DFT-r2SCAN run on wurtzite gallium nitride (P63mc, #186), (v_N + Li_Ga) complex, q = +1 finished: average net Bader charge of 3 nitrogen atoms at a distance of 2.4 Å from the defect centre = -1.66 e, average net Bader charge of 2 gallium atoms at a distance of 2.9 Å from the defect centre = 1.48 e, Q_Ga (Bader, single atom at r = 3.0 Å from the defect centre) = 1.50 e, average net Bader charge of 4 gallium atoms at a distance of 3.3 Å from the defect centre = 1.62 e, average net Bader charge of 2 gallium atoms at a distance of 3.7 Å from the defect centre = 1.61 e, Q_Ga (Bader, single atom at r = 3.8 Å from the defect centre) = 1.61 e
DFT-r2SCAN run on 2H-aluminum nitride, (v_N + Zn_Al) complex, q = -2 (remark: leaves out electrons in basins with no nucleus) finished: average net Bader charge of 2 nitrogen atoms at a distance of 3.1 Å from the defect centre = -2.41 e, average net Bader charge of 2 aluminum atoms at a distance of 3.2 Å from the defect centre = 2.41 e, Q_Al (Bader, single atom at r = 3.3 Å from the defect centre) = 2.41 e, average net Bader charge of 2 nitrogen atoms at a distance of 3.4 Å from the defect centre = -2.44 e, average net Bader charge of 2 nitrogen atoms at a distance of 3.5 Å from the defect centre = -2.42 e